Computed values

LDA gives the (100) face of tetragonal WTiO4 (#119) (5.8 Å film) a density of states within about 0.2 eV of the Fermi level of 0.394 states/eV per atom.
PBEsol gives the (100) surface of Cd5S3Se2 (I-4m2) (6.3 Å film) an ionization potential of 5.68 eV.
r2SCAN gives the (010) face of monoclinic Al2AsN (#8) (8.9 Å film) a surface energy of 0.49 J/m2.
PBE+D3(BJ) gives the (11-20) face of rhombohedral In2GaAl2As5 (#160) (8.3 Å film) (remark: doubtful: it includes the strain energy of another functional's geometry) a surface energy of 0.77 J/m2.
PBEsol predicts that the (010) face of monoclinic Ta3CN2 (#8) (4.4 Å film) has a surface energy of 3.36 J/m2.
LDA gives sulvanite-type Cu3TaS4 (P-43m) (remark: doubtful: it includes the strain energy of another functional's geometry) a formation energy of -0.73 eV/atom.
PBEsol gives the (110) face of orthorhombic Fe2PtNi (#47) (8.5 Å film) a mean distance to the nearest neighbour of 2.470 Å, a distance between the film's outermost nuclei of 6.391 Å and a shortest distance between two atoms of 2.420 Å.
optB88-vdW predicts that zinc-blende InSb (#216) has a bulk modulus of 38 GPa. Measurements on it find a bulk modulus of 47.4 GPa (zincblende).